Within CCSD(T) with measured sublimation enthalpies and rev-vdW-DF2's formation energy of the solid, the reaction 3 Ir(CH2CHCH2)(CO)3(g) + 5 SiH4(g) → Ir3Si5(s) + 3 CH3CHCH2(g) + 9 CO(g) + 17/2 H2(g) is found to have a reaction enthalpy at 298 K of -3.99 eV.

the reaction Pt(MeCp)(CH3)3(g) + SiH3CH3(g) → PtSi(s) + cyclo[C(CH2)CHCHCHCH](g) + 2 C2H4(g) + 4 H2(g) was studied in ωB97M(2) with measured sublimation enthalpies and rev-vdW-DF2's formation energy of the solid (remark: the same calculation in ωB97M-V missed its lab check), where its reaction enthalpy at 298 K equals 0.84 eV.

the reaction RhH(PF3)4(g) + AlH3(N(CH3)3)(g) → RhAl(s) + N(CH3)3(g) + 4 PF3(g) + 2 H2(g) was studied in ωB97M-V with measured sublimation enthalpies and rev-vdW-DF2's formation energy of the solid (remark: this method missed its lab check), where its reaction enthalpy at 298 K equals -0.48 eV.

Within ωB97M(2) with measured sublimation enthalpies and rev-vdW-DF2's formation energy of the solid, the reaction NiCp2(g) + SiH4(g) → NiSi(s) + 2 CpH(g) + H2(g) (remark: the same calculation in ωB97M-V missed its lab check) is found to have a reaction enthalpy at 298 K of -1.02 eV.

the reaction 3/2 [RhCl(PF3)2]2(g) + 11/4 Si2H6(g) → Rh3Si4(s) + 6 PF3(g) + 3/2 SiCl2(g) + 33/4 H2(g) was studied in ωB97M-V with measured sublimation enthalpies and rev-vdW-DF2's formation energy of the solid (remark: this method missed its lab check), where its reaction enthalpy at 298 K equals -4.49 eV.

Within ωB97M-V with measured sublimation enthalpies, the reaction MoH2Cp2(g) + 5/6 (CH3)3CNH2(g) → Mo(s) + 7/3 cyclo[CH2CH2CH2CHCH](g) + 5/6 CH3CN(g) (remark: this method missed its lab check) is found to have a reaction enthalpy at 298 K of -0.62 eV.

Within ωB97M-V with measured sublimation enthalpies and rev-vdW-DF2's formation energy of the solid, the reaction IrF6(g) + 7 AlI3(g) → IrAl(s) + 6 AlFI2(g) + 9/2 I2(g) (remark: this method missed its lab check) is found to have a reaction enthalpy at 298 K of -7.76 eV.

Within ωB97M-V with measured sublimation enthalpies and rev-vdW-DF2's formation energy of the solid, the reaction NbH3Cp2(g) + 2 SiCl4(g) + 23/6 H2(g) → NbSi2(s) + CpH(g) + 5/3 CH3CCH(g) + 8 HCl(g) (remark: this method missed its lab check) is found to have a reaction enthalpy at 298 K of 7.11 eV.

Within ωB97M(2) with measured sublimation enthalpies, the reaction Rh(CH2CHCH2)(CO)2(g) + 17/2 O3(g) → Rh(s) + 5 CO2(g) + 2 H2(g) + 17/2 O2(g) + 1/2 H2O(g) (remark: the same calculation in ωB97M-V missed its lab check) is found to have a reaction enthalpy at 298 K of -34.82 eV.

Within ωB97M-V with measured sublimation enthalpies and rev-vdW-DF2's formation energy of the solid, the deposition of TiSi2(s) from TiF4(g) and 4 SiH2I2(g), releasing 2 SiF2(g), 4 H2(g) and 4 I2(g) (remark: this method missed its lab check) is found to have a reaction enthalpy at 298 K of 6.34 eV.

the reaction 2 Ru(C6H6)(chd)(g) + 3 SiH2I2(g) → Ru2Si3(s) + 4 C6H6(g) + 5 H2(g) + 3 I2(g) (chd: 1,3-cyclohexadiene) was studied in ωB97M(2) with measured sublimation enthalpies and rev-vdW-DF2's formation energy of the solid (remark: the same calculation in ωB97M-V missed its lab check), where its reaction enthalpy at 298 K equals -0.03 eV.

the reaction Ta(CH3)3Cl2(g) + 5 AlI3(g) → Ta(s) + 3 Al(CH3)I2(g) + 2 AlClI2(g) + 5/2 I2(g) was studied in ωB97M(2) with measured sublimation enthalpies (remark: the same calculation in ωB97M-V missed its lab check), where its reaction enthalpy at 298 K equals 3.69 eV.

the reaction Ru(PhEt)(chd)(g) + 22 O3(g) → Ru(s) + C6H6(g) + 8 CO2(g) + 22 O2(g) + 6 H2O(g) (PhEt: ethylbenzene, chd: 1,3-cyclohexadiene) was studied in CCSD(T) with measured sublimation enthalpies, where its reaction enthalpy at 298 K equals -81.70 eV.

the reaction Ti(CH3)2Cp2(g) + 7/2 [Al(N(CH3)2)3]2(g) → Al3Ti(s) + 2 Al(N(CH3)2)2(CH3)(g) + 2 AlCp(g) + 17 CH3NCH2(g) + 17/2 H2(g) was studied in ωB97M-V with measured sublimation enthalpies and rev-vdW-DF2's formation energy of the solid (remark: this method missed its lab check), where its reaction enthalpy at 298 K equals 32.19 eV.

Within ωB97M-V with measured sublimation enthalpies and rev-vdW-DF2's formation energy of the solid, the reaction Cu(hfac)(vtms)(g) + 3/2 [AlI3]2(g) + 7/2 H2(g) → CuAl2(s) + Al(hfac)I2(g) + vtms(g) + 7 HI(g) (hfac: hexafluoroacetylacetonate, vtms: vinyltrimethylsilane, SiC5H12) (remark: this method missed its lab check) is found to have a reaction enthalpy at 298 K of 5.60 eV.

the reaction TaCp(CO)4(g) + 3 Al(C2H5)3(g) → Al3Ta(s) + CpH(g) + 9 C2H4(g) + 4 CO(g) + 4 H2(g) was studied in ωB97M-V with measured sublimation enthalpies and rev-vdW-DF2's formation energy of the solid (remark: this method missed its lab check), where its reaction enthalpy at 298 K equals 8.41 eV.

Within CCSD(T) with measured sublimation enthalpies and rev-vdW-DF2's formation energy of the solid, the reaction Ni(CH2CHCH2)2(g) + 3 AlH(CH3)2(g) → NiAl3(s) + 6 C2H2(g) + 19/2 H2(g) is found to have a reaction enthalpy at 298 K of 10.75 eV.

the reaction Mo(N(CH3)2)4(g) + 2/3 Si3H8(g) → MoSi2(s) + 4 CH3NCH2(g) + 14/3 H2(g) was studied in ωB97M(2) with measured sublimation enthalpies and rev-vdW-DF2's formation energy of the solid (remark: the same calculation in ωB97M-V missed its lab check), where its reaction enthalpy at 298 K equals 0.31 eV.

the reaction 3 Mo(CO)6(g) + 2 Si2Cl6(g) → Mo3Si(s) + 3 SiCl4(g) + 18 CO(g) was studied in ωB97M-V with measured sublimation enthalpies and rev-vdW-DF2's formation energy of the solid (remark: this method missed its lab check), where its reaction enthalpy at 298 K equals 4.81 eV.

the reaction Ru(chd)(CO)3(g) + 8 Al(CH3)3(g) → RuAl6(s) + 2 AlH(CH3)2(g) + C6H6(g) + 3 CO(g) + 20 CH3(g) (chd: 1,3-cyclohexadiene) was studied in CCSD(T) with measured sublimation enthalpies and rev-vdW-DF2's formation energy of the solid, where its reaction enthalpy at 298 K equals 34.05 eV.

Within CCSD(T) with measured sublimation enthalpies and rev-vdW-DF2's formation energy of the solid, the reaction 2 Ni(CH2CHCH2)Cp(g) + SiHCl3(g) + 3/5 H2(g) → Ni2Si(s) + 16/5 CpH(g) + 3 HCl(g) is found to have a reaction enthalpy at 298 K of 0.81 eV.

the reaction Ru(tmm)(CO)3(g) + 4 SiHCl3(g) → RuSi(s) + 3 SiCl4(g) + 2 C2H2(g) + 3 CO(g) + 3 H2(g) (tmm: trimethylenemethane) was studied in ωB97M-V with measured sublimation enthalpies and rev-vdW-DF2's formation energy of the solid (remark: this method missed its lab check), where its reaction enthalpy at 298 K equals 3.81 eV.

the reaction IrCp(CO)2(g) + 1/2 CH3CH(CH3)OH(g) → Ir(s) + CpH(g) + 1/2 CH3C(CH2)OH(g) + 2 CO(g) was studied in ωB97M(2) with measured sublimation enthalpies (remark: the same calculation in ωB97M-V missed its lab check), where its reaction enthalpy at 298 K equals 2.14 eV.

the reaction 1/2 [CoCl2]2(g) + 6 SiHCl3(g) → CoSi(s) + 5 SiCl4(g) + 3 H2(g) was studied in ωB97M(2) with measured sublimation enthalpies and rev-vdW-DF2's formation energy of the solid (remark: the same calculation in ωB97M-V missed its lab check), where its reaction enthalpy at 298 K equals -2.89 eV.